- amorphous InGaZnO$_{4}$ (a-InGaZnO$_{4}$), O atom (bonded to 3 In and 1 Zn; 3.12 Å from the defect) at interstitial H (charge +1; as a hydroxyl; nearest metals Ga at 2.4 Å, Ga at 2.5 Å, In at 2.5 Å, In at 2.6 Å and Zn at 3.3 Å): LAK on r2SCAN geometries (remark: such values missed their lab check; a learned potential made the glass) quadrupole coupling C_Q of ¹⁷O 2.51 MHz